[r2SCAN] AlZn5Sc2 in Amm2, No. 38: mean atoms-in-molecules (AIM) basin volume for Sc = 11.6 Å3, mean atoms-in-molecules (AIM) basin volume for Zn = 18.3 Å3, mean atoms-in-molecules (AIM) basin volume for Al = 15.8 Å3
[r2SCAN] HfNi2Si2 in I4/mmm: density of states at the Fermi level = 0.47 per eV per atom
[r2SCAN] AuY3O6 in P-1, No. 2: Y 4d orbital occupancy per atom = 1.2, VBM-referenced center of mass of the occupied Y 4d partial DOS = -2.51 eV, Au 5d orbital occupancy per atom = 8.8, VBM-referenced center of mass of the occupied Au 5d partial DOS = -3.82 eV, O 2p orbital occupancy per atom = 4.9, VBM-referenced center of mass of the occupied O 2p partial DOS = -2.03 eV
[HSE06] NiFe(PO4)2 in R3: theoretical energy band gap = 1.22 eV
[r2SCAN+rVV10 shifted to the HSE06 gap] C7H5ON in P-1, No. 2: refractive index for 589 nm light polarised at an angle of 37° to the a-axis = 1.48, n(589 nm) at 28° from the b axis = 1.89, n at 589 nm along the indicatrix axis 44° from the crystallographic c axis = 2.13
[r2SCAN] CsLuB4H16 in I41/a, No. 88: magnitude of the Lu quadrupole coupling constant = 226 MHz, max. NQR freq. (Lu) = 48.4 MHz, electric field gradient V_zz at B = -0.73 ×10²¹ V/m², η of the EFG at B = 0.20, magnitude of the B quadrupole coupling constant = 0.714 MHz, max. NQR freq. (B) = 0.359 MHz
[r2SCAN+rVV10] AgTl2CsBr4 in Cmcm, No. 63: VBM-referenced center of mass of the occupied Ag 4d partial DOS = -2.63 eV, Br 4p orbital occupancy per atom = 5.5, VBM-referenced center of mass of the occupied Br 4p partial DOS = -2.11 eV
[r2SCAN+U] ZnFeP2O7 in P21/c: electric field gradient V_zz at Zn = 7.31 ×10²¹ V/m², η of the EFG at Zn = 0.07, magnitude of the Zn quadrupole coupling constant = 21.6 MHz, max. NQR freq. (Zn) = 6.46 MHz, electric field gradient V_zz at Fe = 17.5 ×10²¹ V/m², η of the EFG at Fe = 0.44
[r2SCAN] Ga2NiLa6 in P-62m, No. 189: La 5d orbital occupancy per atom = 2.3, barycentre of the filled part of the La 5d band referenced to the Fermi energy = -1.28 eV, La 4f orbital occupancy per atom = 0.1, barycentre of the filled part of the La 4f band referenced to the Fermi energy = -0.97 eV, Ni 3d orbital occupancy per atom = 8.8, barycentre of the filled part of the Ni 3d band referenced to the Fermi energy = -2.14 eV
[r2SCAN] FeMn4V5 in P4/mmm, No. 123: V 3d orbital occupancy per atom = 3.9, barycentre of the filled part of the V 3d band referenced to the Fermi energy = -2.00 eV, Mn 3d orbital occupancy per atom = 5.8, barycentre of the filled part of the Mn 3d band referenced to the Fermi energy = -2.51 eV, Fe 3d orbital occupancy per atom = 6.7, barycentre of the filled part of the Fe 3d band referenced to the Fermi energy = -3.16 eV
[r2SCAN+rVV10] PdSrCl6 in R-3m, No. 166: formation energy from the elements = -1.43 eV/atom
[r2SCAN] PrPdGa in Pnma: mean atoms-in-molecules (AIM) basin volume for Pr = 21.0 Å3, mean atoms-in-molecules (AIM) basin volume for Pd = 23.7 Å3, mean atoms-in-molecules (AIM) basin volume for Ga = 19.0 Å3
[r2SCAN] RuFeTi6 in I4/mmm, No. 139: mean atomic volume = 15.4 Å³/atom
[r2SCAN+rVV10] ZrHg3S2Cl6 in P21/c, No. 14: electron effective mass = 1.30 m0
[r2SCAN shifted to the HSE06 gap] Ca(BF4)F in C2/c: n (E ∥ b, λ = 589 nm) = 1.32, n at 589 nm along the indicatrix axis 30° from the crystallographic c axis = 1.32, refractive index for 589 nm light polarised at an angle of 59° to the a-axis = 1.35
[r2SCAN] Ti5Ga2Al in I4/mmm: plasma energy = 3.09 eV, RMS Fermi velocity = 2.30 ×10⁵ m/s, ρ_0λ product = 13.0 ×10⁻¹⁶ Ω m², minimum unscreened plasma frequency = 2.07 eV, plasma frequency along the direction where it is highest = 3.50 eV, ρ × λ (best axis) = 10.5 ×10⁻¹⁶ Ω m²